Computed values

1. BaYNO(100) slab (Pca21, no. 29), d_slab = 10.7 Å: SevenNet-0+D3(BJ) (machine-learned potential) surface energy γ 0.89 J m-2
2. Zr4TiZn(110) slab (P4/mmm, no. 123), d_slab = 4.4 Å: DFT-PBEsol surface energy γ 1.57 J m-2
3. MgIn4Ga4(001) slab (I4/mmm, no. 139), d_slab = 7.1 Å: DFT-PBEsol (remark: doubtful) surface energy γ 0.44 J m-2
4. Cs2PdS2(010) slab (Cmc21, no. 36), d_slab = 12.5 Å: DFT-HSE06 surface energy γ 0.40 J m-2
5. NbCoGe (P63mc), (11-20) surface, 6.0 Å film: MACE-MPA-0 (machine-learned potential) surface energy γ 2.18 J m-2
6. FeBiO4(110) slab (I41md, no. 109), d_slab = 7.3 Å: DFT-r2SCAN surface energy γ 0.63 J m-2
7. Ba2MgAsSb(100) slab (Cmc21, no. 36), d_slab = 9.5 Å: SG4 (remark: doubtful: it includes the strain energy of another functional's geometry) surface energy γ 0.69 J m-2
8. Mg2PdBi (P4/mmm), (110) surface, 7.0 Å film: MS-PBEl (remark: doubtful: it includes the strain energy of another functional's geometry) surface energy γ 0.64 J m-2
9. NaO3(010) slab (Imm2, no. 44), d_slab = 8.1 Å: DFT-PBEsol surface energy γ 0.50 J m-2
10. FeIr2 (C2/m), (100) surface, 9.3 Å film: r2SCAN+rVV10 (remark: not the ground state; doubtful: it includes the strain energy of another functional's geometry) surface energy γ 3.24 J m-2
11. Ga2Al2NP3 (R3m), (11-20) surface, 7.3 Å film: DFT-r2SCAN surface energy γ 0.59 J m-2
12. YAu4Sn(101) slab (P4/mmm, no. 123), d_slab = 13.5 Å: r2SCAN+SOC (remark: doubtful: it includes the strain energy of another functional's geometry) surface energy γ 1.06 J m-2